Simulation summary

Within MACE-MPA-0 (machine-learned potential), Ta3NbTi2C6 (C2, No. 5) is found to have a volume per atom of 10.9 Å3/atom.
HgBrI (P-4m2, No. 115) was studied in PET-MAD-S 1.6+D3(BJ) (machine-learned potential), where its ΔE_f equals -0.64 eV/atom.
Within DFT-PBE, Ba2MnSnO6 (P-3m1, No. 164) (+1% uniaxial strain along [0001], other dimensions held) is found to have a highest spin moment of any atom of 2.768 Bohr magnetons, an E_strained − E_unstrained of 0.866 meV atom⁻¹ and an axial stress under uniaxial loading (tensile positive) of 2.039 GPa.
Within DFT-r2SCAN, ZrNbN2 (Imma, No. 74) is found to have a volume per atom of 11.4 Å3/atom.
Within DFT-PBEsol, MnCoAl2 (P4/mmm, No. 123) is found to have a volume per atom of 11.8 Å3/atom.
Bi2RuFeO6 (C2/m, No. 12) was studied in DFT-r2SCAN, where its minimum first-shell coordination distance d_min of Bi equals 2.177 Å and its maximum first-shell Bi–neighbour separation r_max equals 2.177 Å.
MnTiO3-II (-1.5% biaxial strain in the (0001) plane) was studied in MACE-MPA-0 (machine-learned potential), where its E_strained − E_unstrained equals 5.361 meV atom⁻¹ and its average of the two in-plane principal stresses (tension taken as positive) equals -5.004 GPa.
Li2TaNbO6 (P4/m, No. 83) was studied in DFT-PBE (remark: doubtful), where its orientationally averaged effective hole mass (harmonic average) equals 1.796 mₑ.
Within PBE+U, pyrochlore Y2Mn2O7 (no spin) (remark: doubtful: it includes the strain energy of another functional's geometry) is found to have a ΔE vs. FM start of 3414 meV per Mn atom.
HfSSe (P3m1, No. 156) (-2.4% biaxial strain in the (0001) plane) was studied in optB88-vdW, where its E_strained − E_unstrained equals 13.84 meV atom⁻¹ and its average of the two in-plane principal stresses (tension taken as positive) equals -3.962 GPa.
Within DFT-PBE, PbSiC2 (P3m1, No. 156) (P3m1 order with 25% unlike pairs) is found to have a volume per atom of 14.4 Å3/atom.
ZrHfO4 (P-4m2, No. 115) (+1.2% uniaxial strain along [110]) was studied in DFT-PBE, where its average lateral strain equals -0.229 %.
BiIr2NbS8 (Pmn21) (+2% biaxial strain in the (001) plane) was studied in r2SCAN+D3(BJ) (remark: doubtful: the gap is so narrow that the bands may be crossed or inverted), where its calculated min. direct gap equals 0.276 eV.
HfNbO4 (I41/a) was studied in SevenNet-0 (machine-learned potential) (remark: without LO-TO splitting), where its maximum zone-center phonon frequency (no LO-TO splitting) equals 635 1/cm.
VReS4 (P-3m1) was studied in PBE+D3(BJ), where its a-axis length equals 3.133 Å, its c-axis length equals 23.12 Å, its volumetric mass density equals 6.172 g/cm³, its mean nearest-neighbour distance equals 2.363 Å, its minimum first-shell coordination distance d_min of Re equals 2.385 Å and its maximum first-shell Re–neighbour separation r_max equals 2.411 Å.
Within DFT-PBEsol, CoNi3Si4 (Pm, No. 6) (+3% biaxial strain in the (010) plane) is found to have a maximum first-shell Co–neighbour separation r_max of 2.369 Å and a relative change in the (010) interplanar spacing of -4.940 %.